Calculated properties

* TiSn2 (#70): SCAN+rVV10 (remark: doubtful: it includes the strain energy of another functional's geometry) E_form -0.29 eV/atom
* Ti2N2S (#164): RPA@r2SCAN E_form -1.42 eV/atom
* W2Re2Se5Te3 (#156): MACE-MPA-0 (machine-learned potential) (remark: doubtful: it includes the strain energy of another functional's geometry) E_form -0.17 eV/atom
* Ta8Cr (#139): HSE06 hybrid DFT E_form 0.13 eV/atom
* PtPd3Ni4 (#139): HSE06 hybrid DFT (remark: doubtful) E_form -0.25 eV/atom
* SrCaSn2O6 (#123): SevenNet-0 (machine-learned potential) E_form -2.17 eV/atom
* Zr2MoSi2 (P4/mbm): GGA-PBEsol E_form -0.87 eV/atom
* Mn2Co3In (P-3m1): r2SCAN meta-GGA (remark: doubtful: it includes the strain energy of another functional's geometry) E_form 0.00 eV/atom
* hexagonal cadmium sulfide: DFT-LDA E_form -0.75 eV/atom; vs expt.: formation enthalpy = -161.9 kJ/mol, or -0.839 eV/atom (single crystal, 298 K)
* Y3CuAg2Al3 (P-62m): PET-MAD-S 1.6 (machine-learned potential) E_form -0.49 eV/atom
* Sc2GeSe (#69): GGA-PBEsol E_form -1.30 eV/atom
* Fe2AgIn3 (#123): HSE06 hybrid DFT (remark: doubtful: it relaxed to a cell whose proportions differ from the given one's by over 8%) E_form 0.17 eV/atom
* SnSi8C (#160): DFT-LDA E_form 0.30 eV/atom
* CdHg3ZnSe5 (#44): WC (remark: doubtful: it includes the strain energy of another functional's geometry) E_form -0.38 eV/atom
* Pt7Co (Fm-3m): DFT-LDA (remark: doubtful: it includes the strain energy of another functional's geometry) E_form 0.00 eV/atom
* Hf2TiVO8 (#25): r2SCAN meta-GGA E_form -3.41 eV/atom